Computed values

| compound | case | functional | remark | result |
|---|---|---|---|---|
| amorphous In-Zn oxide (In:Zn = 1:5) | Zn atom (bonded to 3 O; to 4 O without the defect; 2.21 Å from the defect) at an O vacancy (charge 0; the missing O was bonded to 1 In and 3 Zn; nearest metals Zn at 1.7 Å, In at 1.8 Å, Zn at 2.1 Å, Zn at 2.2 Å and Zn at 3.2 Å) | LAK on r2SCAN geometries | such values missed their lab check; a learned potential made the glass; includes a lasting rearrangement of the glass | QCC C_Q for Zn-67 34.7 MHz |
| amorphous oxide of Ga and Zn in the atomic ratio 1:1 | Zn atom (neighbours O at 1.89, 2.02, 2.06 and 2.15 Å; nearest metal Ga at 2.80 Å; 2.44 Å from the defect) at interstitial H (charge +1; as a hydroxyl; nearest metals Zn at 2.4 Å, Zn at 2.5 Å, Zn at 2.5 Å, Ga at 3.0 Å and Zn at 3.0 Å) | LAK on r2SCAN geometries | such values missed their lab check; a learned potential made the glass | QCC C_Q for Zn-67 -25.4 MHz; η<sub>Q</sub> 0.57 |
| amorphous oxide of Ga and Zn in the atomic ratio 1:2 | Zn atom (bonded to 4 O; 2.37 Å from the defect) at interstitial H (charge +1; as a hydroxyl; nearest metals Zn at 2.4 Å, Ga at 2.4 Å, Zn at 2.5 Å, Zn at 2.7 Å and Ga at 2.9 Å) | HSE06 on r2SCAN geometries | such values missed their lab check; a learned potential made the glass | QCC C_Q for Zn-67 6.9 MHz |
| amorphous In-Ga-Zn oxide (In:Ga:Zn = 1:3:6) | Zn atom (bonded to 4 O at 1.92 to 2.05 Å), defect-free, quenched sample 5 | r2SCAN with semicore states | such values missed their lab check; a learned potential made the glass | QCC C_Q for Zn-67 29.1 MHz |